DFT results

With r2SCAN, we obtain for MnAu2 (space group I4/mmm) a Mn RMS displacement per axis at 0 K of 0.045 Å and an Au RMS displacement per axis at 0 K of 0.035 Å.

With r2SCAN, we obtain for NiPt$_3$Si$_4$ (space group #11) a Ni RMS displacement per axis at 0 K of 0.043 Å, a Pt RMS displacement per axis at 0 K of 0.030 Å and a Si RMS displacement per axis at 0 K of 0.048 Å.

Calculations on Al2CS (space group P-4m2) with r2SCAN yield an Al RMS displacement per axis at 0 K of 0.047 Å, a C RMS displacement per axis at 0 K of 0.053 Å and a S RMS displacement per axis at 0 K of 0.046 Å.

With r2SCAN+U, we obtain for MgMnO$_6$Y$_2$ (space group #14) an Y RMS displacement per axis at 0 K of 0.035 Å, a Mg RMS displacement per axis at 0 K of 0.047 Å, a Mn RMS displacement per axis at 0 K of 0.033 Å and an O RMS displacement per axis at 0 K of 0.053 Å.